According to r2SCAN, the point defect H_O (site 1 of 2) in rhombohedral MgAl2TiO6 in R3, #146 (1 out of 24) has a substitutional energy of 5.62 eV.
According to r2SCAN, the (11-20) surface of BaCeN2 in P63/mmc (5.5 Å film) has a calculated VBM–CBM gap of 0.58 eV.
At the r2SCAN+D3(BJ) level, Mg5Y in P4/mmm (remark: doubtful) shows a D(E) averaged from about 0.2 eV below to about 0.2 eV above E_F of 0.480 states/eV per atom.
At the HSE06+D3(BJ) level, monoclinic P2Se in P2_1/m, #11 shows a calculated largest eigenvalue gap in the neighborhood of the Fermi level of 0.542 eV and a calculated highest occupied to lowest unoccupied eigenvalue gap of 0.542 eV.
According to HSE12s, the (11-20) surface of trigonal GaB3N3P in P3m1, #156 (5.8 Å thin film) has an ionization potential of 5.27 eV.
According to TM, monoclinic FePdTe4 in P2/m, #10 has a D(E) averaged from about 0.4 eV below to about 0.4 eV above E_F of 0.667 states/eV per atom, a spin polarization near E_F of -27.19 % and a maximum site-projected spin moment of 0.611 μ_B.
At the SevenNet-0 (machine-learned potential) level, Te substituting for P (site 2 of 2) in Ga4NP3 in Pmm2 (1 in 12) shows a substitutional energy of 0.36 eV.
According to v2-sregTM, Ta3NiS6 in P6322 has a D(E) averaged from about 0.4 eV below to about 0.4 eV above E_F of 0.400 states/eV per atom, a spin polarization near E_F of 4.92 % and a maximum site-projected spin moment of 1.054 μ_B.
According to r2SCAN+SOC, Hf2MoSi2 in P4/mbm has a volume of 16.6 A^3/atom.
At the MS-B86bl level, the point defect V_Te[0] (site 3 of 3) in triclinic Sc5SbTe5 in P-1, #2 (33-atom supercell) shows a D(E) averaged from about 0.4 eV below to about 0.4 eV above E_F of 0.472 states/eV per atom.
According to PBEsol, Ga substituting for Al (site 2 of 4) in Al6N5As in R3 (1 in 12) has a unit-cell parameter a of 5.647 Å, a cell parameter along the c axis of 15.74 Å, a ⟨d_NN⟩ (dopant site, 3-fold coordination) of 1.962 Å and a relative change in mean atomic volume of 0.591 %.
According to HSE06, the (100) surface of LaZr2Ga2 in I4/mmm (4.3 Å film) has a WF of 3.21 eV.